DFT results

[HSE06-D3(BJ)//r2SCAN+rVV10] amorphous HfO2 with 6.7 OH per nm², tetrakis(dimethylamido)hafnium adsorbed on a full inhibitor layer of phenylphosphonic acid (bound by PhPO3H2 + OH* → PC6H5O3* + H* + H2O; 3.3 per nm²), less one molecule per cell,, 1.19 nm² cell (remark: not checked against measurements; one patch of a glass that a learned potential made): molecular adsorption energy (negative if bound) = -1.12 eV